Calculated properties

[G0W0 with spin-orbit coupling] 2H-molybdenum(IV) selenide: theoretical band gap = 1.26 eV [measured: band gap 1.1 eV (2H, indirect)]
[HSE06 hybrid DFT] 3R-copper aluminum dioxide, temperature: 300: lattice thermal conductivity along c at 300 K by the Boltzmann equation in HSE06 = 76.34 W/(m K) [measured: thermal conductivity 3.5 W/(m K) (delafossite, 298 K, bulk material)]